First-principles data

Within HSE, Cr2Ta2C3 (C2/m) (+2% biaxial strain in the (010) plane) is found to have a computed VBM–CBM gap of 0.00 eV. MgLa3Y2 (P4/mmm) (+1.5% uniaxial strain along [110]) was studied in optB88-vdW, where its computed VBM–CBM gap equals 0.00 eV. Within LDA, BaBi (P-6m2) is found to have a single-crystal elastic constant C44 of 18.77 GPa, a Poisson's ratio νH in the Hill approximation of 0.300, a longitudinal sound velocity vl (polycrystalline) of 2.730 km/s, a vt (polycrystal) of 1.460 km/s and a Debye temperature from elastic wave velocities of 139.0 K. Within PET-OMat-S (machine-learned potential), CoPdSn2 (P-3m1) is found to have a minimum optical phonon frequency ω_min at the Γ point (imaginary modes negative) of 135.3 cm-1. B2NP (P-4m2) (+2.4% biaxial strain in the (001) plane) was studied in PET-OMat-S (machine-learned potential), where its average lattice thermal conductivity at room temperature equals 39.12 W m⁻¹ K⁻¹, its lattice contribution to the thermal conductivity normal to the c axis at room temperature equals 41.97 W m⁻¹ K⁻¹, its c-axis phonon thermal conductivity κph at room temperature equals 33.42 W m⁻¹ K⁻¹ and its direction-averaged lattice contribution to the thermal conductivity at room temperature with every element isotopically pure equals 40.38 W m⁻¹ K⁻¹. Within GGA-PBEsol, SrZn2F6 (P-31m) (+2% uniaxial strain along [1-100]) is found to have an E_strained − E_unstrained of 1.011 meV/atom and a uniaxial tensile stress (negative in compression) of 1.156 GPa. Within mBEEF, Mn2FeIn (F-43m) (remark: not the ground state) is found to have an E_form of 0.19 eV per atom. Within GGA-PBEsol, zirconium monosulfide (ZrS) (P4/nmm) (+2% biaxial strain in the (001) plane, other dimensions held) is found to have an E_strained − E_unstrained of 15.47 meV/atom and an average of the two in-plane principal stresses (tension taken as positive) of 6.700 GPa. ordered Cd0.5Zn0.5Se0.75Te0.25 (R3m) was studied in GGA-PBEsol, where its effective mass of electrons equals 0.06 m0. Within r²SCANh, In5P4Sb (Imm2) is found to have a computed direct band gap of 0.748 eV. Hf2GeN4 (P-3m1) was studied in SevenNet-0 (machine-learned potential) (remark: without LO-TO splitting), where its top zone-centre optical mode equals 873 cm-1. wurtzite-kesterite Ag2ZnSiS4 (-2% uniaxial strain along [001]) was studied in MACE-MPA-0 (machine-learned potential), where its cell volume per atom equals 21.4 Å3/atom.